Q: What does PBEsol on HSE06 geometries give for Tl_{Si} in diamond cubic silicon in Fd-3m (charge 0, spin 1/2, about C3v symmetry, nucleus: Si with 3 Si at 2.32 to 2.35 Å and 1 Tl at 2.53 Å, 4.14 Å from the atom with the most spin, mean of 3 alike) (remark: probably depends on the cell's size; the isotropic part lacks core polarization)?
A: The ²⁹Si isotropic hf coupling (Axx + Ayy + Azz)/3 is 0.23 MHz and the b(²⁹Si) (A∥ = a + 2b) is -2.63 MHz.